Formula & Space group & Functional & Remark & Result & measured \\
\hline
AgCuSn2Se4 & Fmm2 & r²SCAN+rVV10 & - & states at the Fermi level 0.19 per eV per atom & - \\
GdBe13 & #226 & r2SCAN meta-GGA & - & states at the Fermi level 0.17 per eV per atom & - \\
Cs3KAu2Bi2 & #6 & HSE06 hybrid DFT & - & computed least direct gap 1.34 eV; computed band gap with spin-orbit coupling 1.29 eV; computed least direct gap with spin-orbit coupling 1.37 eV & - \\
sillimanite (Al2SiO5) & - & r2SCAN meta-GGA & - & electron mass (along b) 0.41 m_e; electron mass (along a) 0.44 m_e; electron mass (along c) 0.45 m_e & - \\
Sn2SiS4 & #14 & r2SCAN meta-GGA & - & r2SCAN gap without the coupling 2.13 eV & band gap = 2.0 eV (monoclinic) \\
Rb3PaGe2Se6 & #12 & r²SCAN+rVV10 & - & energy above hull 58 meV/atom; cohesive energy 3.93 eV/atom; density 5.20 g/cm³; formation energy with spin-orbit coupling -1.126 eV/atom & - \\
BaSr(CN2)Br2 & Cm & r2SCAN meta-GGA & - & field gradient Vzz (Ba) 3.38 ×10²¹ V/m²; field gradient's asymmetry (Ba) 0.89; quadrupole coupling size (Ba) 19.3 MHz; highest NQR line (Ba) 10.8 MHz; field gradient Vzz (Sr) 3.41 ×10²¹ V/m²; field gradient's asymmetry (Sr) 0.29 & - \\
VPd6Te & P4/mmm & r2SCAN meta-GGA & metallic, and in good metals electrons carry most of the heat & bulk over shear modulus 3.49; longitudinal sound speed 4.49 km/s; transverse sound speed 2.04 km/s; mean sound speed 2.30 km/s; Debye temperature 274 K; minimum lattice thermal conductivity 0.76 W/(m K) & - \\